[DFT (r2SCAN)] CaAg2S4 (I41/a) (remark: doubtful: the gap is so narrow that the bands may be crossed or inverted): theoretical min. direct gap = 0.144 eV